crystal & space group & method & energy offset ΔE to the next same-spin valence band [eV] \\
\hline
In3V2F9 & R-3c & r2SCAN+U & 0.00 \\
TlBa2PuO6 & C2/m & r2SCAN & 0.15 \\
LuCoH$_{3}$ (lutetium cobalt hydride) & Cmcm & r2SCAN & 0.18 \\
BaHg2F8 & C2 & r2SCAN & 0.00 \\